| crystal | space group | case | theory | remark | result |
|---|---|---|---|---|---|
| Ba3ZrCr2O9 | P-3m1 | neutral Ba vacancy (site 1 of 2), 30-atom cell | DFT-PBEsol | - | electronic DOS in a window of about ±0.4 eV centered on the Fermi energy 0.380 states/eV per atom; DOS spin polarization near EF 85.29 %; total spin magnetic moment of the cell 6 μB; largest local magnetic moment (spin contribution) 1.377 μB |
| W7Mo5 | Cmmm | neutral W vacancy (site 1 of 3), 24-atom cell | DFT-HSE06 | - | electronic DOS in a window of about ±0.4 eV centered on the Fermi energy 0.443 states/eV per atom |
| TaZnAl2 intermetallic | P4/mmm | - | DFT (LDA) | - | electronic DOS in a window of about ±0.4 eV centered on the Fermi energy 0.451 states/eV per atom |
| HfAu6In intermetallic | C2/m | - | HSE12 | - | electronic DOS in a window of about ±0.4 eV centered on the Fermi energy 0.172 states/eV per atom |
| Ca3Ni8In intermetallic | R3m | - | DFT-PBEsol | - | electronic DOS in a window of about ±0.4 eV centered on the Fermi energy 0.869 states/eV per atom |
| copper silicide (Cu2Si) | P-62m | neutral Cu-site vacancy (12-fold site), cell size N_atoms = 27 | DFT-r2SCAN | - | electronic DOS in a window of about ±0.4 eV centered on the Fermi energy 0.251 states/eV per atom |
| V7Sn intermetallic | I4/mmm | substitutional Cr on the vanadium site (8-fold site), 1/28 substitution | BLYP | - | electronic DOS in a window of about ±0.4 eV centered on the Fermi energy 1.239 states/eV per atom |
| Rh3Ni2CuAl6 intermetallic | C2/m | - | DFT-HSE06 | - | electronic DOS in a window of about ±0.4 eV centered on the Fermi energy 0.321 states/eV per atom |
| CaPtPb2O6 | Cmmm | neutral Pb vacancy, 30-atom cell | DFT-HSE06 | - | electronic DOS in a window of about ±0.4 eV centered on the Fermi energy 0.267 states/eV per atom |
| Rh2CuAl | P4/mmm | - | r2SCAN+SOC | - | electronic DOS in a window of about ±0.4 eV centered on the Fermi energy 0.807 states/eV per atom |
| tantalum iron arsenide (TaFeAs) | Pnma | - | HSE12s | - | electronic DOS in a window of about ±0.4 eV centered on the Fermi energy 0.259 states/eV per atom |
| ZrGaAl2 | I4/mmm | neutral Al vacancy, 36-atom cell | r2SCAN+SOC | - | electronic DOS in a window of about ±0.4 eV centered on the Fermi energy 0.362 states/eV per atom |
| iridium boride (IrB3) | P-6m2 | neutral B-site vacancy (4-fold site), cell size N_atoms = 72 | vdW-DF-cx | - | electronic DOS in a window of about ±0.4 eV centered on the Fermi energy 0.446 states/eV per atom |
| Cu2Pt3Ag4 | Imm2 | - | DFT-PBEsol | - | electronic DOS in a window of about ±0.4 eV centered on the Fermi energy 0.479 states/eV per atom; mixing enthalpy with respect to I4/mmm Pt5Ag4 and I4/mmm Cu5Ag4 -27.85 meV atom⁻¹ |
| magnesium germanide (Mg3Ge2) | P43212 | - | DFT-HSE06 | - | electronic DOS in a window of about ±0.4 eV centered on the Fermi energy 0.235 states/eV per atom |
| Rh3Pt5 intermetallic | I4/mmm | substitutional Zn on the Pt site (next to 8 Pt and 4 Rh), x_Zn = 20% | DFT-r2SCAN | - | electronic DOS in a window of about ±0.4 eV centered on the Fermi energy 1.031 states/eV per atom |
| Ta2Ru3Co3 | P4mm | neutral Co vacancy (next to 6 Co, 2 Ru and 4 Ta), 32-atom cell | DFT-HSE06 | - | electronic DOS in a window of about ±0.4 eV centered on the Fermi energy 0.643 states/eV per atom |
| pentamolybdenum trisilicide | C2/c | substitutional Mg on the Mo site (15-fold site), 1/20 substitution | DFT-HSE06 | - | electronic DOS in a window of about ±0.4 eV centered on the Fermi energy 0.440 states/eV per atom |
| TiAuZnGa intermetallic | Pmmm | neutral antisite Zn on the Ga sublattice, cell size N_atoms = 32 | BEEF-vdW | - | electronic DOS in a window of about ±0.4 eV centered on the Fermi energy 0.658 states/eV per atom |
| MgIn2Bi intermetallic | P4/mmm | - | HSE12s | doubtful | electronic DOS in a window of about ±0.4 eV centered on the Fermi energy 0.395 states/eV per atom |
| ScCuSnSe2Te | Cmcm | Ga substituting for Sn, 1 in 6 | BEEF-vdW | - | electronic DOS in a window of about ±0.4 eV centered on the Fermi energy 0.179 states/eV per atom |
| titanium telluride (Ti5Te4) | I4/m | substitutional Cu on the Ti site (12-fold site), 1/15 substitution | SOGGA | - | electronic DOS in a window of about ±0.4 eV centered on the Fermi energy 0.855 states/eV per atom |
| LaAu2Ge2 | P4/nmm | - | DFT-PBEsol | - | electronic DOS in a window of about ±0.4 eV centered on the Fermi energy 0.350 states/eV per atom |
| Zr4NiPtGe2Si2 | Cm | - | DFT-HSE06 | - | electronic DOS in a window of about ±0.4 eV centered on the Fermi energy 0.359 states/eV per atom |